First-principles data

compound; space group; system; theory; remark; result
trigonal PdIrCs2O6; P-3m1, no. 164; Cs_i^{0} defect, 30-atom supercell; HSE12s; "not the ground state; doubtful: the cell's symmetry or starting geometry may have kept it from a lower structure"; computed ε(lowest unoccupied) − ε(highest occupied) 0.017 eV
RaAl2Te4; I422; Y substituting for Ra, 1 in 4; r2SCAN meta-GGA; doubtful; "total spin moment per cell 0.500 Bohr magnetons; maximum atom-resolved spin moment 0.197 Bohr magnetons"
triclinic Ta3S5; P1, no. 1; As_S defect (site 7 of 10), 1 out of 20; DFT (PBEsol); -; computed ε(lowest unoccupied) − ε(highest occupied) 0.000 eV
orthorhombic SnPd2Ca; Pmmn, no. 59; V_Pd^{0} defect, 32-atom host supercell, chemical potentials taken from the elemental phases; r2SCAN meta-GGA; -; formation energy 0.96 eV
cubic Zn3Ti3N; Fd-3m, no. 227; Zr_Ti defect, 1 out of 12; PET-OMat-S (machine-learned potential); -; substitution energy 0.05 eV
orthorhombic HgCd2SeTe2; Cmc21, no. 36; Bi_Se defect, 1 out of 6; PET-OMat-S (machine-learned potential); -; substitution energy 1.63 eV
tetragonal Ni2SrSi2N; I4/mmm, no. 139; Ba_Sr defect, 1 out of 5; r2SCAN meta-GGA; -; average DOS within approximately ±0.4 eV of the Fermi level 0.355 states/eV per atom
monoclinic Al3ZnSr2(010); Cm, no. 8; thickness t = 7.0 Å; DFT (PBEsol); -; average DOS within approximately ±0.2 eV of the Fermi level 0.721 states/eV per atom
monoclinic PdTeO3; P21/m, no. 11; H_O defect (3-fold site), 1 out of 18; rVV10; -; "total spin moment per cell 1 Bohr magnetons; maximum atom-resolved spin moment 0.262 Bohr magnetons"
monoclinic Ga3InCu(010); P21/m, no. 11; thickness t = 7.8 Å; DFT (PBEsol); -; average DOS within approximately ±0.2 eV of the Fermi level 0.386 states/eV per atom
monoclinic SnCd2Pb2Se5; C2/m, no. 12; H_i^{0} defect, 30-atom host supercell, chemical potentials taken from the elemental phases; HSE06 hybrid DFT; doubtful: it includes the strain energy of another functional's geometry; formation energy 1.59 eV
Ag7In3; C2/m; (110) surface, 8.1 Å film; BEEF-vdW; doubtful; average DOS within approximately ±0.2 eV of the Fermi level 0.300 states/eV per atom
monoclinic GeSiN2O; Pc, no. 7; F_O defect (next to 1 Ge and 1 Si), 1 out of 8; vdW-DF-cx; doubtful: it includes the strain energy of another functional's geometry; substitution energy 0.94 eV
hexagonal AlHf3N2; P63/mmc, no. 194; Zn_Al defect, 1 out of 8; MACE-MPA-0 (machine-learned potential); -; substitution energy 0.37 eV
tetragonal Zn3Ni2Nb(110); P4/mmm, no. 123; thickness t = 8.1 Å; r²SCAN-L; -; average DOS within approximately ±0.2 eV of the Fermi level 0.600 states/eV per atom
orthorhombic IrTiHf2O8(100); Cmm2, no. 35; thickness t = 10.0 Å; r2SCAN meta-GGA; -; "average nearest-neighbor distance ⟨dNN⟩ 1.948 Å; z_max − z_min of the slab's atomic positions 9.253 Å; minimum distance between any two atoms 1.790 Å"
Hf3AlN; Cmcm; Ag substituting for Hf (14-fold site), 1 in 18; OFR2; -; average DOS within approximately ±0.4 eV of the Fermi level 0.520 states/eV per atom
orthorhombic Zn8SeTe7; Pmm2, no. 25; Al_Zn defect (site 5 of 6), 1 out of 16; PET-OMat-S (machine-learned potential); -; substitution energy 0.50 eV
cubic Rb3OI; Pm-3m, no. 221; Se_I defect, 1 out of 8; r²SCAN+D4; -; "total spin moment per cell 1 Bohr magnetons; maximum atom-resolved spin moment 0.138 Bohr magnetons"
orthorhombic Sr2SiO4(010); Fddd, no. 70; thickness t = 5.1 Å; HISS; doubtful: it includes the strain energy of another functional's geometry; surface energy γ 0.67 J m⁻²
Nb4N5; I4/m; (110) surface, 4.8 Å film; r2SCAN meta-GGA; -; surface energy γ 2.32 J m⁻²
TaW; P-1; (100) surface, 10.5 Å film; DFT (PBEsol); -; average DOS within approximately ±0.2 eV of the Fermi level 0.934 states/eV per atom
rhombohedral YLaS2(11-20); R-3m, no. 166; thickness t = 3.9 Å; r²SCAN+SOC; -; electron work function 2.40 eV
tetragonal CuAu4; I4/m, no. 87; -; HSE06 hybrid DFT; -; average DOS within approximately ±0.2 eV of the Fermi level 0.228 states/eV per atom